[transition-state theory on PBE0-D3(BJ) on r2SCAN+rVV10 geometries] amorphous As2Se3, one HF molecule (remark: not checked against measurements; a learned potential made the glass; uncertain by an order of magnitude or more; a real film may be far more permeable; in some cells a lower path may be missing, or the gas only turns or shifts at the saddle): median log10 gas permeability over 5 cells (mol·m⁻¹·s⁻¹·Pa⁻¹, dilute limit, 200 °C) = -17.6, median log10 gas permeability over 5 cells (mol·m⁻¹·s⁻¹·Pa⁻¹, dilute limit, 400 °C) = -16.6